Computed values

Calculations on P solute atom at a CSL interface of Rh(111) and Ti(0001) (solute coverage 1 atom per 1.00 nm², 16:13 coincidence cell, 13.9° rotation, Ti strained 1.6% and 1.6%) with r2SCAN (remark: not checked against measurements; an idealized interface, with no sites tried inside the Ti; the conductor would break within itself first) yield an E<sub>seg</sub>^FS (solute on the Ti fracture surface vs. substitutional in bulk Rh, negative if bound) of -1.80 eV. With HISS, we obtain for a C dangling bond (backed by three C, a C on a Si site of the top layer) with added S near the interface of SiO2 on the polar faces of 4H-SiC (model 4) (at a depth of 1.1 Å in 4H-SiC, measured from interface 1 between its Si face (0001) and SiO<sub>2</sub>) (remark: one site in one model; the site was built around H, so may be tight; a lower structure may be missing; a nearby site is lower; a lower state of another sort isn't counted; its depth differs with its charge; not checked against measurements) a detachment energy of sulfur as a free atom, with the charge state staying at +1 of 0.57 eV and a binding energy relative to an isolated S atom (positive if bound) with the Fermi level at the 4H-SiC valence band maximum of 0.57 eV. With r2SCAN, we obtain for an O atom (bonded to 2 Ga and 1 Zn; 3.24 Å from the defect) at an O vacancy holding one H (charge +1; as H on metal; the missing O was bonded to 3 Ga; nearest metals Ga at 1.7 Å, Ga at 2.7 Å, Ga at 2.8 Å, Ga at 3.1 Å and Ga at 3.4 Å) in a-GaZnO (Ga:Zn = 5:1) (remark: such values missed their lab check; a learned potential made the glass) a ¹⁷O C_Q of 4.61 MHz and a η<sub>Q</sub> of 0.32. Calculations on the (Ta<sub>Hf</sub>–Y<sub>Hf</sub>) defect complex in HfO<sub>4</sub>Zr (space group Pc, no. 7) (alloy with ordered site occupancies, energetically preferred defect structure taken separately for each charge) with DD-r2SCAN (remark: not checked against measurements) yield a relaxation volume (charge state -1, electron reservoir at the VBM) of 5.6 Å^3 and a defect relaxation volume in charge state -1 at E<sub>F</sub> = E<sub>CBM</sub> of 3.4 Å^3. Calculations on a single Pd adatom on bare GaAs(110) (unreacted with the surface) with rev-vdW-DF2 (remark: the same calculation in r2SCAN+rVV10 missed its lab check) yield an adatom binding energy E<sub>b</sub>, free-atom reference (positive = bound) of 3.58 eV. With r2SCAN, we obtain for diffusion of interstitial Au in N<sub>2</sub>OSi<sub>2</sub> (space group Cmc2<sub>1</sub>, no. 36) (path: the lowest for long-range travel along one line, charge -1) (remark: not checked against measurements) an activation energy for migration of 0.59 eV. Calculations on a C atom (in C5H7O2; bonded to H and 2 C) of reacted acetylacetone (enol) (split into C5H7O2 (on Hf) and H (on O)) on hydroxyl-terminated monoclinic HfO<sub>2</sub> (-111) (terminal OH: 2.3 nm⁻², bridging OH: 2.3 nm⁻², H<sub>2</sub>O: 2.3 nm⁻²) (surface coverage 0.76 nm⁻²) with HSE06 ΔSCF on r2SCAN+rVV10 geometries (remark: not checked against measurements; other products may be lower) yield a C 1s BE shift (ref. C bound to H and 2 C in Hacac vapor) of -1.13 eV. With r2SCAN+rVV10//rev-vdW-DF2, we obtain for the reaction 5 Ti(CH3)2Cp2(g) + 6 SiH3Cl(g) → Ti5Si3(s) + 10 CpH(g) + 3 SiH2Cl2(g) + 5 C2H4(g) + 6 H2(g) (remark: this method missed its lab check, putting depositions too far uphill) a reaction energy from total electronic energies of 9.56 eV, a free energy of reaction, ΔG<sub>r</sub>, at 200 °C and a partial pressure of 1 bar for each gas of 0.04 eV, a free energy of reaction, ΔG<sub>r</sub>, at 300 °C and a partial pressure of 1 bar for each gas of -1.79 eV and a free energy of reaction, ΔG<sub>r</sub>, at 400 °C and a partial pressure of 1 bar for each gas of -3.58 eV. Calculations on the (Li<sub>Mg</sub>–v<sub>O</sub>) defect complex in B1 MgO (charge 0, spin 1/2, about C4v symmetry, nucleus: O with 6 Mg at 2.09 to 2.13 Å, 3.67 Å from the atom with the most spin, mean of 4 alike) with HSE06 yield a PAW-sphere p spin population of the atom of 0.013 electrons. Calculations on the aqueous cleavage of the Si-H bond of SiH2(CH3)-H (a cluster model of hydrogen-rich SiC or SiCO) by F⁻ (with 3 extra explicit water molecules and 1 M etchant, via an associative route) with DLPNO-CCSD(T)/CBS//B3LYP-D4 plus ωB97M-V/SMD solvation (remark: this method missed its lab check) yield an effective activation Gibbs energy at 25 °C (maximum rise above the lowest preceding minimum, reactants included) of 116.3 kJ mol⁻¹ and a log10 k (Eyring, per bond, k in s⁻¹, 25 °C, 1 M etchant) of -7.6. With r2SCAN, we obtain for a Zn atom (bonded to 4 O; 3.74 Å from the defect) at interstitial H (charge +1; as a hydroxyl; nearest metals Ga at 2.6 Å, Ga at 2.6 Å, In at 2.7 Å, Zn at 2.8 Å and Ga at 2.8 Å) in a-In–Ga–Zn–O with cation ratio In:Ga:Zn = 2:3:1 (remark: not checked against measurements; a learned potential made the glass; includes a lasting rearrangement of the glass; without the cell's charged background, about 0.2 eV higher per unit of positive charge; with the core hole its sign may differ) a Zn 1s binding energy shift without final-state effects, relative to the Zn average in the defect-free film of 0.13 eV and an initial-state Zn 1s core-level binding energy shift relative to the same atom in the defect-free structure of -0.08 eV. With r2SCAN, we obtain for the (C<sub>As</sub>–O<sub>As</sub>) defect complex in cubic AlAs (charge 0, Cs symmetry, local vibrational mode: the 2nd highest of 12 found about its light atoms) (remark: further local modes may be missing) a ¹²C→¹³C isotope shift of the harmonic frequency for the defect's C atom of -19.6 cm-1. With rev-vdW-DF2//r2SCAN+rVV10, we obtain for hydroxylated hexagonal La<sub>2</sub>O<sub>3</sub>(0001) (rearranged, surface OH) with 6.7 HF/nm² adsorbed (surface area of 1.20 nm² per cell) (remark: a rebuilt layer, which a real surface needn't reach) a change in the vacuum level from the unmodified surface, with potentials aligned deep in the slab of 1.22 eV. Calculations on the complex of an interstitial N atom and a substitutional S_Ru defect in Ru (space group P6<sub>3</sub>/mmc, no. 194) (96-site cell, d<sub>pair</sub> = 4.33 Å, 1 host neighbor in common, CN(N–Ru) = 5) with RPBE on rescaled r2SCAN geometries (remark: not checked against measurements; the interaction reaches far, so further shells and periodic images may matter) yield a binding energy E<sub>b</sub> (positive values indicate an attractive interaction) of 0.334 eV. Calculations on Be on Al's site in Al2SbAs (space group P-4m2) (an ordered alloy) with HSE06 yield a distance between Be and its nearest neighbor As in the 0 charge state of 2.30 Å, a displacement of Be from the lattice site in charge state 0 of 0.11 Å, a distance between Be and its nearest neighbor As in the -1 charge state of 2.34 Å and a displacement of Be from the lattice site in charge state -1 of 0.00 Å. Calculations on an O atom (bonded to 1 In and 2 Ga; 2.79 Å from the defect) at interstitial H (charge +1; as a hydroxyl; nearest metals Ga at 2.4 Å, Ga at 2.4 Å, In at 2.8 Å, In at 2.9 Å and Ga at 3.0 Å) in a-InGaO (In:Ga = 1:1) with HSE06 on r2SCAN geometries (remark: such values missed their lab check; a learned potential made the glass; includes a lasting rearrangement of the glass) yield a ¹⁷O C_Q of -4.43 MHz. With HSE06 on r2SCAN geometries, we obtain for an O atom (bonded to 3 Ga; 3.60 Å from the defect) at interstitial H (charge -1; as a hydroxyl; nearest metals Ga at 2.4 Å, Ga at 2.6 Å, Ga at 3.0 Å, Ga at 3.4 Å and Ga at 3.4 Å) in non-crystalline Ga<sub>2</sub>O<sub>3</sub> (remark: such values missed their lab check; a learned potential made the glass; metals trap two of the electrons; includes a lasting rearrangement of the glass) a ¹⁷O C_Q of 6.51 MHz. Calculations on the reaction O-GaEt2* + H2O → O-GaEt(OH)* + C2H6 (co-reactant's ligand exchange; following O-H* + GaEt3 → O-GaEt2* + C2H6; the grafted Ga is bonded to one O and one OH of the surface) on hydroxylated α-Al2O3(0001), with 15.3 bridging OH per nm² (1.37 nm² cell) with r2SCAN+rVV10 yield a d_Ga–O (newly formed bond, final state) of 1.87 Å. With DD-RSH-CAM, we obtain for Ga<sub>Al</sub> in rhombohedral AlLaO<sub>3</sub> (space group R-3c, no. 167) (remark: a further charge may be stable) a single stable charge state of the dopant of 0.00 e. With LAK on r2SCAN geometries, we obtain for an O atom (bonded to 1 Ga and 2 Zn; 2.84 Å from the defect) at an O vacancy holding one H (charge +1; as H on metal; the missing O was bonded to 1 In, 1 Ga and 1 Zn; nearest metals Zn at 1.9 Å, In at 2.2 Å, In at 3.0 Å, Zn at 3.1 Å and Zn at 3.1 Å) in a-In–Ga–Zn–O with cation ratio In:Ga:Zn = 2:1:3 (remark: such values missed their lab check; a learned potential made the glass; includes a lasting rearrangement of the glass) a ¹⁷O C_Q of -3.41 MHz. With r2SCAN+rVV10, we obtain for ethanethiol adsorbed on clean IrO<sub>2</sub>(110) (coverage 0.83 × 10¹⁴ cm⁻², molecular state) (remark: the thin slab distorts; at best metastable, as a reacted form is lower in r2SCAN+rVV10) a d<sub>min</sub>(C_ads-Ir_surf) of 2.52 Å, a d<sub>min</sub>(S_ads-Ir_surf) of 2.30 Å, a d<sub>min</sub>(H_ads-Ir_surf) of 1.84 Å, a d<sub>min</sub>(H···O) for S-H···O hydrogen bonds donated by the adsorbate of 2.12 Å, a largest Δd(C-H) on adsorption of 0.056 Å and a largest Δd(S-H) on adsorption of 0.024 Å. Calculations on Re<sub>Al</sub> in Al<sub>7</sub>InN<sub>8</sub> (space group Cm, no. 8) (chemically ordered alloy, 4b site, 4 N neighbors, mean bond length 1.90 Å) with HSE06 yield a distance between Re and its nearest neighbor N in the +1 charge state of 1.93 Å, a displacement of Re from the lattice site in charge state +1 of 0.24 Å, a distance between Re and its nearest neighbor N in the 0 charge state of 2.00 Å, a displacement of Re from the lattice site in charge state 0 of 0.34 Å, a distance between Re and its nearest neighbor N in the -1 charge state of 2.09 Å and a displacement of Re from the lattice site in charge state -1 of 0.21 Å. Calculations on the reaction AlI3* → AlI2* + I* on Al/Sc-terminated Al3Sc(111) precovered with 2.5 (MeCp) per nm² (2.03 nm² cell) with rev-vdW-DF2 (remark: this method missed its lab check on clean surfaces' barriers; the surface itself rearranges; it may split as it lands; may include a further rebuilding of the surface) yield a reaction barrier measured from the adsorbed reactant of 0.08 eV. With optB86b-vdW on r2SCAN geometries, we obtain for Pd solute in HfN (space group Fm-3m, no. 225) (chemical-potential range limited by precipitation of the pure elements or by vacancies forming spontaneously, without other compounds as competing phases) (remark: the same calculation in r2SCAN missed its lab check) an equilibrium activation energy for diffusion by the Hf vacancy mechanism, relative to its most stable site (Hf-rich limit) of 5.25 eV, an activation energy for N-vacancy-mediated diffusion at equilibrium under Hf-rich conditions, referenced to the most stable site of 3.31 eV, an activation energy for Hf-vacancy-mediated diffusion at equilibrium under N-rich conditions, referenced to the most stable site of 2.99 eV and an equilibrium activation energy for diffusion by the N vacancy mechanism, relative to its most stable site (N-rich limit) of 7.68 eV. Calculations on SiH<sub>3</sub>Cl* → SiH<sub>3</sub>* + Cl* on I-precovered, Si-terminated TaSi<sub>2</sub>(10-12) (6.5 I/nm²) (in-plane cell area 1.53 nm²) with rev-vdW-DF2 (remark: this method missed its lab check on clean surfaces' barriers; the barrier may be far too high, as the path may not begin at the reactant's lowest pose; the surface itself rearranges; the search may have missed a lower arrangement of the layer) yield a transition-state energy referenced to the vapour-phase reactant of 1.48 eV. With harmonic transition-state theory on optB88-vdW//rev-vdW-DF2, we obtain for the reaction Rh(MeCp)(chd)* → Rh(MeCp)* + chd* on Rh(100) (chd: 1,3-cyclohexadiene) (remark: the same calculation in rev-vdW-DF2 missed its lab check on barriers; an adsorbed state has a lower form, perhaps behind a barrier; the path may rise further; only an estimate, as no saddle converged) a base-10 logarithm of the forward reaction rate constant in s⁻¹ at 200 °C of 7.2, a base-10 logarithm of the forward reaction rate constant in s⁻¹ at 300 °C of 8.1 and a base-10 logarithm of the forward reaction rate constant in s⁻¹ at 400 °C of 8.8. Calculations on the reaction Cu(hfac)(vtms)(g) + 7/2 N2O(g) → Cu(s) + vtms(g) + 5/4 CF4(g) + 7/4 CO2(g) + 2 CO(g) + 7/2 N2(g) + HF(g) (hfac: hexafluoroacetylacetonate, vtms: vinyltrimethylsilane, SiC5H12) with ωB97M(2) with measured sublimation enthalpies (remark: the same calculation in ωB97M-V missed its lab check) yield a reaction enthalpy ΔH at T = 298 K of -10.33 eV. With r2SCAN+rVV10//rev-vdW-DF2, we obtain for the reaction AlH<sub>2</sub>(acac)* → AlH<sub>2</sub>* + acac* on Al-terminated Ni<sub>2</sub>Al<sub>3</sub>(10-11) (acac: acetylacetonate) (remark: this method puts whole depositions too far uphill; a bond is so stretched that an adsorbate may be little more than its pieces) a reaction energy with each species adsorbed separately of 0.36 eV. With r2SCAN, we obtain for barium-doped Hf<sub>0.5</sub>Zr<sub>0.5</sub>O<sub>2</sub> in the polar Pca2_1 phase, Ba on 3.12% of cation sites with compensating V_O on 1.56% of O sites (ε = -2% (biaxial), (111) film, Zr<sub>16</sub>Hf<sub>15</sub>BaO<sub>63</sub> SQS supercell, uniform P reversal, oxygen moving across the cation planes via a Pbcm structure) (remark: not checked against measurements) a polarisation switching barrier of 136.5 meV per formula unit, an energy of the switched state relative to the initial state, with the dopant sites unchanged of -4.2 meV per formula unit and a spontaneous polarization P<sub>s</sub> (half the switched charge along c) of 63.2 μC cm⁻². Calculations on adsorbed Al(CH<sub>3</sub>)<sub>3</sub> on Al-terminated Al<sub>3</sub>Ti(110) carrying 10.0 pre-adsorbed Cl per nm² (in-plane cell area 1.4 nm²) with RPBE//rev-vdW-DF2 (remark: the same calculation in rev-vdW-DF2 missed its lab check on clean surfaces; the surface itself rearranges; an adsorbed state may be short-lived; the layer has a lower arrangement that the search missed; may include a further rebuilding of the surface; it binds differently on the clean surface) yield a change in adsorbate binding energy from the clean surface (positive = weakened, negative = strengthened) of 0.24 eV. Calculations on an O atom (bonded to 3 In and 1 Zn; 3.12 Å from the defect) at interstitial H (charge -1; as H on metal; nearest metals Zn at 1.8 Å, In at 2.0 Å, In at 3.3 Å, In at 3.3 Å and In at 3.4 Å) in amorphous In-Zn oxide (In:Zn = 5:1) with HSE06 on r2SCAN geometries (remark: such values missed their lab check; a learned potential made the glass; usually not the lowest form at this charge) yield a ¹⁷O C_Q of -2.04 MHz. Calculations on antipolar orthorhombic (Pbca) HfO2 with Pr on 6.25% of the cation sites and compensating vacancies on 1.56% of the O sites (stress-free, one quasi-random Hf30Pr2O63 cell) with r2SCAN (remark: not checked against measurements) yield a relative energy (polar Pca2_1 phase = 0) of -9.9 meV per formula unit.